Computed values

We ran DFT (r2SCAN) on Bi substituting for La (Bi_La) in a sheet of FI2La (site fraction 1/9) and found that its E_vac − E_CBM is 3.68 eV.

We ran BLYP+U on I substituting for Te (I_Te) (site 1 of 2) in ordered Cd0.125Zn0.875S0.75Te0.25 in P3m1 (doped with 25% iodine) (remark: doubtful) and found that its total spin magnetic moment of the cell is 0.475 μB and its max. atomic spin moment m_s is 0.118 μB.

We ran DFT-PBEsol on a neutral Zr vacancy (V_Zr) in Bi2GaHf3Zr3 in P-62m (vs. pure elements, 27 atoms/cell) and found that its formation energy E_f is 2.65 eV.

When the (11-20) Cl6CsInMn surface in P312 (film thickness 13.1 Å) is calculated with DFT (r2SCAN), the max. atomic spin moment m_s is 4.568 μB.

When a 2D slab of FeMnS2 in P-4m2 (1L) is calculated with HSE06+D3(BJ), the calculated bandgap is 0.00 eV.

We ran DFT-PBEsol on a neutral O interstitial in CoPdNi2 in I-4m2 (32-atom cell) (remark: doubtful) and found that its total spin magnetic moment of the cell is 27.29 μB.

When Pt substituting for Zn (Pt_Zn) (site 2 of 2) in As2Zn in P21/c (site fraction 1/8) is calculated with hybrid DFT (HSE06), the calculated gap between the highest occupied and lowest unoccupied levels is 0.108 eV.

We ran DFT (r2SCAN) on F2Ra2Te in I4/mmm and found that its a-axis length is 4.506 Å, its unit-cell parameter c is 14.41 Å, its D_calc is 7.011 g/cm3, its mean nearest-neighbour distance is 2.946 Å and its shortest interatomic distance is 2.735 Å.